Simulation summary

ωB97M-V/SMD//B3LYP-D4 with 12 explicit outer waters plus a DLPNO-CCSD(T) correction found without them predicts that the aqueous half-reaction [SbF4(OH)2]⁻ + 2 H⁺ + 2 e⁻ ⇌ [SbF4(H2O)]⁻ + H2O (remark: the method's mean absolute error on like measurements is 0.08 V) has a standard-state reduction potential referenced to SHE of 0.49 V.

ωB97X-D3(BJ) predicts that the transition state of the gas-phase ligand exchange Ir(hfac)(CO)2 + AlCl3 → IrCl(CO)2 + Al(hfac)Cl2 (singlet path, step 1 of 2; hfac: hexafluoroacetylacetonate) has an imag. freq. (abs. value) of 63 cm⁻¹ and a net charge of the first reactant fragment from Hirshfeld population analysis of 0.24 e.

RPBE//rev-vdW-DF2 predicts that Ta(CH₃)(NH)Cl* → Ta(CH₃)(NH)* + Cl* on the N-terminated ε-TaN(101̄1) surface (remark: this method puts whole depositions too far uphill) has a ΔE_rxn (species adsorbed separately) of 0.17 eV.

RPBE//rev-vdW-DF2 predicts that the reaction Rh(CH2CHCH2)(CO)* → Rh(CO)* + CH2CHCH2* on Rh(100) (remark: this method puts whole depositions too far uphill) has a ΔE_rxn (species adsorbed separately) of 0.01 eV.

PBE0-D3(BJ)/SMD//B3LYP-D4 gives the cleavage of the Si-O bond of Si(OH)₃-OPO(OH)₂, a phosphosilicate-glass cluster model, by H2O with the help of H₃PO₄, in aqueous solution (associative pathway, 3 additional explicit waters, etchant concentration 1 mol/L) (remark: this method missed its lab check; the change with temperature is unreliable) a decadic logarithm of the Eyring–Polanyi rate per bond in s⁻¹ at 80 °C with etchant at 1 mol dm⁻³ of 4.3.

rev-vdW-DF2 predicts that H₂ adsorbed on the mixed aluminum/iridium-terminated (110) face of IrAl already covered with 8.8 CH₃ species per square nanometer (simulation cell of 1.02 nm² in the surface plane) has an intra-adsorbate H–H bond length of 0.75 Å.

r²SCAN-D4/SMD//B3LYP-D4 predicts that the aqueous-phase hydrolysis of the Si-O linkage by water in the SiF₃-OSiH₃ cluster representing SiO₂ (associative path, 1 extra explicit water, pure water) (remark: this method missed its lab check; the change with temperature is unreliable) has a log10 of the Eyring rate constant per bond (s⁻¹) in pure water at 80 °C of 5.1 and a log10 of the Eyring rate constant per bond (s⁻¹) in pure water at 160 °C of 5.0.

HSE gives the Sr_Hf–Ti_Hf complex in o-HfO₂ (space group Pca2₁, #29) (lowest formation energy configuration for each q) (remark: the pair may not be bound; the supercell may bias an open shell's anisotropy; not checked against measurements) a minimum principal component of the elastic dipole tensor, charge state -4, Fermi level at the valence band maximum (positive for expansion) of 17.3 eV, a middle of the three eigenvalues of the elastic dipole P, charge state q = -4, Fermi level pinned at the VBM, P > 0 for expansion of 30.0 eV and a P_max(q = -4, EF = E_VBM), largest eigenvalue of the elastic dipole tensor (positive = expansion) of 36.4 eV.

HSE predicts that an O vacancy in the near-interface region of crystalline monoclinic HfO₂(001) on amorphous SiO₂ (0.7 Å from interface 1 in m-HfO₂) (remark: one site in one model; a metastable level; the defect moves or rebonds away from this site; this method missed its lab check) has a trap level Et(+2/+1) above EV of monoclinic HfO₂ of 4.80 eV.

harmonic transition-state theory on RPBE//rev-vdW-DF2 gives CH₃CH(CH₃)OH* → CH₃CH(CH₃)O* + H* on Ru(0001) precovered with 1.3 cod nm⁻² (1.59 nm² cell, cod: 1,5-cyclooctadiene) (remark: any barrier to entering the layer is left out; may be too fast, as any rise to the separated fragments isn't counted) a decadic logarithm of the reactive sticking coefficient at 300 °C in the absence of blocking by the layer of -9.9.

r²SCAN predicts that the S_C–Cᵢ complex in 4H-SiC (cubic-like C lattice site (k), N↑ − N↓ = 1 at charge +3 and 0 at charge +2 (moments in μB), local-minimum but not lowest-energy structure at charge +2) (remark: the pair isn't bound at some charges; such barriers missed their lab check, and real ones can be far lower) has a classical barrier to hole trapping by the defect in charge state +2, from configuration-coordinate curves of 0.08 eV and a ΔEb for h⁺ capture (Marcus), initial charge state +2 of 0.05 eV.

PBEsol on r²SCAN geometries gives La on Ti's site (0.3 Å outside the electrode's outer plane that the polarization points towards; nearest its centre are La at 0.0 Å, N at 2.4 Å and O at 2.4 Å) in a stack of TiN(111)/o-Hf₀.₅Zr₀.₅O₂/TiN(111) capacitor with 5.6 excess O atoms/nm² (remark: atoms' shifts narrowly missed their lab check; one small model of the interface; the oxide has a head-to-head domain wall) a mean defect-induced initial-state ΔEB(Ti 2p) over 2 atoms 3.1 Å from the defect's centre (2nd highest of 3 groups there) of -0.08 eV, a defect-induced initial-state Ti 2p binding-energy shift for one atom 3.1 Å from the defect center (highest value among 3 site types at that distance) of 0.06 eV, an initial-state contribution to the defect-induced Hf 4f binding-energy shift of an atom 3.1 Å from the defect's center of -0.35 eV, an initial-state Ti 2p binding-energy shift caused by the defect (one atom 3.2 Å from the defect's centre, the 4th highest in value of 4 sorts there) of -0.01 eV, an initial-state Ti 2p core-electron binding energy shift (ΔCEBE) induced by the defect on one atom lying 3.2 Å from its centre, the 3rd of 4 classes at that radius from highest to lowest value of 0.05 eV and a mean defect-induced initial-state ΔEB(Ti 2p) over 2 atoms 3.2 Å from the defect's centre (2nd highest of 4 groups there) of 0.15 eV.